When an O atom (bonded to 4 Ga; to 3 Ga without the defect; 2.13 Å from the defect) at an O vacancy (charge +2; the missing O was bonded to 3 Ga; nearest metals Ga at 1.8 Å, Ga at 2.2 Å, Ga at 2.4 Å, Ga at 2.4 Å and Ga at 3.2 Å) in amorphous Ga2O3 is calculated with LAK on r²SCAN geometries (remark: such values missed their lab check; a learned potential made the glass; includes a lasting rearrangement of the glass), the quadrupole coupling C_Q of ¹⁷O is -3.53 MHz.
We ran transition-state theory on ωB97M(2)//PBE0-D3(BJ) on the gas-phase reaction SiH2(NHtBu)2 → SiH(NHtBu) + tBuNH2 (remark: not checked against measurements) and found that its log10 of the high-pressure rate constant in s⁻¹ (200 °C) is -19.3, its log10 of the high-pressure rate constant in s⁻¹ (300 °C) is -13.6 and its log10 of the high-pressure rate constant in s⁻¹ (400 °C) is -9.6.
We ran transition-state theory on optB88-vdW//r²SCAN+rVV10 on the reaction [C5H13O2Si]* + Hf(MeCp)2Me(OMe) → Me* + [C5H13O2Si]Hf(MeCp)2(OMe)* (Hf(MeCp)2Me(OMe) = methoxo(methyl)bis(methylcyclopentadienyl)hafnium) at a full inhibitor layer of trimethoxy(propyl)silane (bound by Si(nPr)(OMe)3 + H* → SiC5H13O2* + CH4O; 2.5 per nm²) on a-HfO2 slab with 6.7 surface OH per nm² (lateral cell area 1.19 nm², under 10 Pa of gas) (remark: not checked against measurements; from a constrained structure, not a true saddle; one patch of a glass that a learned potential made; with estimated vibrations) and found that its Arrhenius activation energy of the reaction from the adsorbed state (250 °C) is 3.40 eV, its log10 of the rate constant of the reaction from the adsorbed state in s⁻¹ (250 °C) is -21.9 and its log10 of the reaction probability per collision (250 °C) is -31.2.
When an In atom (bonded to 6 O at 2.12 to 2.42 Å) in amorphous InGaZnO4 (defect-free, melt-quenched sample 3) is calculated with HSE06 on r²SCAN geometries (remark: such values missed their lab check, which had only other elements; a learned potential made the glass), the quadrupole coupling C_Q of ¹¹⁵In is 97 MHz.
When the ligand transfer F* + HCl → Cl* + HF, which hands Cl to a top Si atom (originally bonded to 3 O and 1 F) on amorphous SiO2 surface with an F coverage of 4.1 nm⁻² (surface unit cell of 1.45 nm²) is calculated with transition-state theory on HSE06-D3(BJ)//r²SCAN+rVV10 (remark: r2SCAN+rVV10 missed its lab check on barriers; one patch of a glass that a learned potential made), the log10 of the rate of crossing the barrier in s⁻¹ (from the gas at 1 Torr, per free site, 150 °C) is -16.8, the log10 of the rate of crossing the barrier in s⁻¹ (from the gas at 1 Torr, per free site, 250 °C) is -13.0, the log10 of the rate of crossing the barrier in s⁻¹ (from the gas at 1 Torr, per free site, 350 °C) is -10.5, the log10 of the rate constant of crossing the barrier in s⁻¹ (from the adsorbed state, 150 °C) is -10.8, the log10 of the rate constant of crossing the barrier in s⁻¹ (from the adsorbed state, 250 °C) is -6.5 and the log10 of the rate constant of crossing the barrier in s⁻¹ (from the adsorbed state, 350 °C) is -3.6.
We ran transition-state theory with Eckart tunneling on PBE0-D3(BJ)//ωB97X-D3(BJ) on the gas-phase ligand exchange Mo(N(CH3)2)4 + SiH2Cl2 → Mo(N(CH3)2)3Cl + SiH2ClN(CH3)2 (remark: not checked against measurements) and found that its log10 of the rate constant in cm³ molecule⁻¹ s⁻¹ (100 °C, high-pressure limit) is -20.1, its log10 of the rate constant in cm³ molecule⁻¹ s⁻¹ (200 °C, high-pressure limit) is -19.1, its log10 of the rate constant in cm³ molecule⁻¹ s⁻¹ (300 °C, high-pressure limit) is -18.4 and its log10 of the rate constant in cm³ molecule⁻¹ s⁻¹ (400 °C, high-pressure limit) is -17.9.
We ran PBEsol (partly with r²SCAN force constants) + T-matrix and Boltzmann transport on substitutional O in Si (silicon) (defect charge -1, 1 unpaired spin, O shifted off its lattice site, akin to an interstitial-vacancy complex, no phonon scattering by electrons or holes, 1E20 defects/cc) (remark: the same calculation in r2SCAN missed its lab check on dopants that give free carriers; leaves out scattering by the defect's spin or reorientation; from a small supercell, whose images affect the defect strongly; rough, as an atom is too loosely held to be harmonic; sensitive to a small gap between the defect's levels) and found that its mean phonon-defect scattering rate (1 THz) is 0.97 ns⁻¹, its mean phonon-defect scattering rate (1.5 THz) is 8.6 ns⁻¹, its mean phonon-defect scattering rate (2 THz) is 110 ns⁻¹, its mean phonon-defect scattering rate (3 THz) is 170 ns⁻¹, its mean phonon-defect scattering rate (4 THz) is 120 ns⁻¹ and its mean phonon-defect scattering rate (6 THz) is 140 ns⁻¹.
When the reaction CH2C(CH)O* + O* → CH2C(C)O* + OH* on Ru(10-11) is calculated with rev-vdW-DF2, the C-H distance in the transition state (breaking bond) is 1.40 Å, the H-O distance in the transition state (forming bond) is 1.22 Å, the magnitude of the transition state's imaginary frequency (rigid slab) is 1398 cm-1, the net Bader charge on the adsorbate in the transition state is -1.57 e and the zero-point correction to the forward barrier is -0.13 eV.
We ran r²SCAN+rVV10 on the reaction N-AlMe2* + NH3 + NH3 → N-AlMe(NH2)* + CH4 + NH3 (co-reactant's ligand exchange; following N-H* + AlMe3 → N-AlMe2* + CH4; the grafted Al is bonded to one N and two NH2 of the surface) on β-Si3N4(0001) terminated with 6.0 NH2 and 6.0 NH groups per nm² (surface cell area 1.50 nm²) (remark: not checked against measurements; other bonds change too) and found that its reaction energy (from the separated reactants to the separated products) is -0.49 eV, its reaction energy (from the separated reactants to the adsorbed products, before desorption) is -1.04 eV and its desorption energy of both gaseous products is 0.55 eV.
We ran RPBE on rescaled r²SCAN geometries on a free-standing 1.9 nm thick (110) film of RuAl (Pm-3m) (9 atomic layers, with 7.9 O atoms/nm² adsorbed in an ordered layer on the top face) (remark: not checked against measurements) and found that its adsorption energy per O atom (against ½ O2, negative if bound, without zero-point energy) is -2.81 eV.
When a vacancy of O next to a vacancy of O in HfSiO4 (I41/amd) (charge 0, atom: O with 1 Si at 1.64 Å and 2 Hf at 2.11 to 2.20 Å, 2.4 Å from the defect) is calculated with r²SCAN ΔSCF (remark: such values missed their lab check), the core-level O 1s binding-energy shift (relative to the perfect crystal) is 0.13 eV, the initial-state part of the O 1s shift (relative to the perfect crystal) is 0.27 eV and the final-state (screening) part of the O 1s shift (relative to the perfect crystal) is -0.14 eV.
We ran r²SCAN-D4//PBE0-D3(BJ) on the gas-phase reaction Ru(CO)3 → Ru(CO)2 + CO (remark: this method missed its lab check; a ground state's spin is unsure) and found that its bond dissociation enthalpy at 298 K is 185.5 kJ/mol.
When TiO2 in the rutile structure with Ti partially replaced by Al and Ta (1 and 1, respectively, in 8 formula units) (most energetically favorable configuration examined, (101) film epitaxially constrained to the IrO2 lattice, symmetry P1, ideal rutile parent-cell axes) is calculated with DFT (LDA) (remark: the same calculation in PBEsol on the r2SCAN+rVV10 structure missed its lab check; for one orientation of the dopants), the optical permittivity along a is 6.75, the optical permittivity along b is 6.51 and the optical permittivity along c is 7.57.
When Zn/Ta co-substituted wurtzite AlN with cation-site fractions of 4.17% Zn and 2.08% Ta (fully relaxed, single Al45Zn2TaN48 SQS) is calculated with r²SCAN+rVV10 (remark: not checked against measurements), the lattice constant a is 3.118 Å and the lattice constant c is 4.989 Å.
We ran rev-vdW-DF2 on atomic C adlayer on Al/Ir-terminated IrAl(110) (1.02 nm² surface supercell) (remark: the surface itself rearranges; at best metastable in rev-vdW-DF2) and found that its work function (7.8 per nm²) is 5.47 eV and its mean Bader charge per adsorbate (7.8 per nm²) is -1.15 e.
When gaseous MoCl2(CO)⁺ (cation of: carbonyldichloromolybdenum) is calculated with ωB97M-V//ωB97X-D3(BJ), the ground-state spin multiplicity is 4.
When C on N's site next to interstitial H in wurtzite AlN (P63mc) (charge +1, spin 1/2, about Cs symmetry, nucleus: N with 4 Al at 1.85 to 1.92 Å, 3.09 Å from the atom with the most spin, mean of 2 alike) is calculated with r²SCAN on HSE06 geometries (remark: in a test radical the isotropic part was over 25% off the all-electron value), the isotropic ¹⁴N hyperfine coupling a is 4.43 MHz and the axial ¹⁴N hyperfine coupling b (A∥ = a + 2b) is 2.70 MHz.
When the gas-phase dissociative ionization e⁻ + AlCl3(SMe2) → AlCl2(SMe2) + Cl⁺ + 2 e⁻ is calculated with ωB97M-V//ωB97X-D3(BJ) (remark: not checked against measurements), the thermochemical threshold energy at 0 K is 18.34 eV.
When the decomposition of surface-bound WI3 to surface-bound WI2 and iodine adatom on W(110) is calculated with optB88-vdW//rev-vdW-DF2 (remark: the same calculation in rev-vdW-DF2 missed its lab check; a bond is so stretched that an adsorbate may be little more than its pieces), the activation barrier from the adsorbed reactant is 0.23 eV.
We ran DFT (r2SCAN) on polar orthorhombic (Pca21) Hf0.5Zr0.5O2 with Al on 12.5% of the cation sites and Ta on 12.5% of the cation sites (stress-free, one quasi-random Hf12Zr12Al4Ta4O64 cell, single domain, axis 1 the long one and 3 along the polarization as counted from fluorite) (remark: not checked against measurements; the polar phase is strongly distorted) and found that its elastic constant C11 is 73 GPa, its elastic constant C22 is 344 GPa, its elastic constant C33 is 318 GPa, its elastic constant C23 is 114 GPa, its elastic constant C13 is -9 GPa and its elastic constant C12 is 60 GPa.
When r-TiAl2 (at the r2SCAN equilibrium geometry) is calculated with LAK + Boltzmann transport with a constant relaxation time (remark: the same calculation in r2SCAN missed its lab check on Hall coefficients for a constant mean free path; so anisotropic that a polycrystal's value can lie far from the mean), the ordinary weak-field Hall coefficient at 295 K (negative if electron-like) (field along a) is -0.484 ×10⁻¹⁰ m³/C, the ordinary weak-field Hall coefficient at 295 K (negative if electron-like) (field along c) is -5.58 ×10⁻¹⁰ m³/C and the ordinary weak-field Hall coefficient at 295 K (negative if electron-like) (averaged over directions) is -2.18 ×10⁻¹⁰ m³/C.
When an O atom (bonded to 3 Al at 1.77 to 2.08 Å; 3.0 Å from the defect's centre; 3.4 Å into the amorphous Al2O3 from the interface at the Ga face (0001) of GaN) at an O vacancy (charge +2; 0.8 Å into the amorphous Al2O3 from the interface at the Ga face (0001) of GaN) in a stack of Al2O3 film on the GaN(0001) substrate is calculated with r²SCAN ΔSCF on HSE06 geometries (remark: atoms' shifts narrowly missed their lab check; one small model of the interface; the glass has partly ordered; includes a wider rearrangement of the stack), the core-level O 1s binding-energy shift (relative to the mean line inside the amorphous Al2O3 without the defect) is 0.12 eV.
We ran DFT (r2SCAN) on Ag-for-Ta substitution in amorphous TaB2 (averaged over sites) (remark: not checked against measurements; a learned potential made the glass; some hops end in hardly any well; sites were chosen for an easy hop of the host's atom) and found that its barrier to hop into a neighbouring Ta vacancy is 0.37 eV.
When gaseous TeF6 (name: tellurium hexafluoride) is calculated with ωB97M-V without VV10//ωB97X-D3(BJ) (remark: not checked against measurements), the mean static electronic polarizability is 5.91 Å³.